Calculated properties

A neutral vacant tellurium site (Va_Te) (next to 4 Bi and 2 In) in tetragonal InBi3Te4 [I4/mmm] (periodic cell with 40 atoms) was studied in LAK (remark: doubtful), where its DOS within ~0.4 eV of E_F equals 0.382 states/eV per atom.
Within GGA-PBEsol, a cadmium-on-aluminum substitution (Cd_Al) in trigonal Zr3Ta2AlC2 [P3m1] (on 1 of 4 sublattice sites) is found to have a DOS within ~0.4 eV of E_F of 0.664 states/eV per atom.
Within HSE, a rubidium-on-barium substitution (Rb_Ba) in cubic Ba2HfTaO6 [Fm-3m] (on 1 of 8 sublattice sites) is found to have a DOS within ~0.4 eV of E_F of 0.152 states/eV per atom.
Within GGA-PBEsol, a vanadium-on-molybdenum substitution in hexagonal Mo2Ga2C [P63/mmc] (V doping level: 25%) is found to have a DOS within ~0.4 eV of E_F of 0.464 states/eV per atom.
Within r²SCAN, a lead-on-indium substitution (Pb_In) in orthorhombic InAu2Sb [Pmmn] (Pb doping level: 12.5%) is found to have a DOS within ~0.4 eV of E_F of 0.364 states/eV per atom.
orthorhombic YScPd4Cu2 [Cmmm] was studied in BEEF-vdW, where its DOS within ~0.4 eV of E_F equals 0.329 states/eV per atom.
Within HSE06+D3(BJ), orthorhombic TaW2ReSe8 [Pmm2] (remark: doubtful: the cells may be in different spin or electronic states, so their differences needn't come from the stated change) is found to have a DOS within ~0.4 eV of E_F of 0.206 states/eV per atom.
monoclinic In5AlN3As3 [Cm] was studied in r²SCAN, where its DOS within ~0.4 eV of E_F equals 0.048 states/eV per atom.
Within GGA-PBEsol, Ir substituting for Pt (site 3 of 5) in Mn3Pt12Ga [P4/mmm] (8.33% Ir) is found to have a DOS within ~0.4 eV of E_F of 0.765 states/eV per atom, a spin polarization near the Fermi level of 33.08 %, a total magnetic moment per cell of 11.94 μ_B and a largest on-site spin moment of 3.743 μ_B.
cubic Au7Zn [Fm-3m] was studied in DFT-LDA, where its DOS within ~0.4 eV of E_F equals 0.319 states/eV per atom.
Rh substituting for Ag in alpha′-Ag3In [Pm-3m] (1 in 24) was studied in r²SCAN (remark: doubtful: the average over energy may be far from the value at the Fermi level itself, and can even change the other way), where its DOS within ~0.4 eV of E_F equals 0.327 states/eV per atom.
orthorhombic Cr4Hf2Ge5 [Ibam] was studied in r²SCAN, where its DOS within ~0.4 eV of E_F equals 0.678 states/eV per atom.
triclinic Ni2Sn2Sb [P-1] was studied in HSE, where its DOS within ~0.4 eV of E_F equals 0.334 states/eV per atom.
Within r²SCAN, tetragonal Zr3Fe2Rh [P4/mmm] is found to have a DOS within ~0.4 eV of E_F of 0.694 states/eV per atom, a spin polarization near the Fermi level of -1.82 % and a largest on-site spin moment of 1.663 μ_B.
A neutral U vacancy in UAsTe [P4/nmm] (24-atom cell) was studied in r²SCAN, where its DOS within ~0.4 eV of E_F equals 0.764 states/eV per atom, its spin polarization near the Fermi level equals 71.02 %, its total magnetic moment per cell equals 14.74 μ_B and its largest on-site spin moment equals 2.203 μ_B.
Within HSE, a tungsten-on-tantalum substitution (W_Ta) in orthorhombic TiTa2Mo [Immm] (on 1 of 18 sublattice sites) is found to have a DOS within ~0.4 eV of E_F of 0.869 states/eV per atom.
Zr6C2N [P42/mnm] was studied in HSE, where its DOS within ~0.4 eV of E_F equals 0.450 states/eV per atom.
Within SCAN+rVV10, orthorhombic Ca3MgLa2Pt4 [C222] is found to have a DOS within ~0.4 eV of E_F of 0.545 states/eV per atom and a formation energy referenced to the I4/mmm phases of Mg2LaPt2 and Ca2LaPt2 of 10.20 meV per atom.
A strontium-on-calcium substitution (Sr_Ca) in tetragonal BaCaAu2 [P4/mmm] (on 1 of 8 sublattice sites) was studied in MS-PBEl, where its DOS within ~0.4 eV of E_F equals 0.647 states/eV per atom.
A scandium-on-niobium substitution (Sc_Nb) in tetragonal YNbSi [P4/nmm] (on 1 of 8 sublattice sites) was studied in r2SCAN+SOC, where its DOS within ~0.4 eV of E_F equals 0.742 states/eV per atom.
hexagonal LaPdP [P63/mmc] was studied in GGA-PBEsol (remark: doubtful), where its DOS within ~0.4 eV of E_F equals 0.394 states/eV per atom.
Within PBEsol+SOC, trigonal Sc3AsS2 [P-3m1] is found to have a DOS within ~0.4 eV of E_F of 0.422 states/eV per atom.
Within HSE06+D3(BJ), a zirconium-on-niobium substitution (Zr_Nb) (site 1 of 2) in trigonal Nb3S4 [P-3m1] (on 1 of 12 sublattice sites) is found to have a DOS within ~0.4 eV of E_F of 0.187 states/eV per atom.
Within DFT-LDA, hexagonal MnFe6Ge6 [P6/mmm] is found to have a DOS within ~0.4 eV of E_F of 0.945 states/eV per atom, a spin polarization near the Fermi level of -51.61 % and a largest on-site spin moment of 3.429 μ_B.